Compound & Symmetry & Case & Method & Result \\
\hline
Zr$_2$FeSi$_2$ (zirconium iron silicide) & C2/m & neutral C in an interstitial position, 30-atom cell & r2SCAN & average DOS within approximately ±0.4 eV of the Fermi level 0.532 states/eV per atom \\
RbAu2AsS4 & I222, No. 23 & - & HSE06 & average volume per atom 28.9 Å^3/atom \\
Hf$_2$ZrNi$_4$Si$_4$ (hafnium zirconium nickel silicide) & C2/m & - & r²SCAN+rVV10 & average DOS within approximately ±0.4 eV of the Fermi level 0.345 states/eV per atom \\
MgZr6Bi2 & P-62m & - & PBEsol & C33 118.7 GPa; C44 59.17 GPa; ν$_H$ 0.311; v$_L$ (polycrystal) 4.464 km/s; transverse sound velocity v$_t$ of the polycrystalline aggregate 2.338 km/s; Debye temperature from elastic constants 274.6 K \\
FePt2Ni2 & R3m & (11-20) surface, 9.3 Å film & PBEsol & work function 4.80 eV \\
Ti$_4$Sc$_4$SiGe$_3$ & I4mm & - & r2SCAN & average DOS within approximately ±0.4 eV of the Fermi level 0.782 states/eV per atom; energy of mixing ΔE$_{mix}$ (reference states: ScTiSi and ScTiGe, both in space group P4/nmm) -0.121 meV/atom \\
MoAl$_5$ intermetallic & P6$_3$22 & Pt incorporated on the Al sublattice (site 1 of 3), 1 in 30 & PBEsol & lattice parameter a 4.909 Å; length of lattice vector c 8.713 Å; ⟨d⟩ from the doped site to its 12 NNs 2.780 Å; relative change in mean atomic volume -0.009 % \\
Hf$_2$AgZn$_2$ intermetallic & P4/mbm & - & r2SCAN & lattice parameter a 6.702 Å; length of lattice vector c 3.952 Å; density ρ 11.15 g cm⁻³; mean NN distance 2.614 Å; shortest nearest-neighbor distance 2.479 Å \\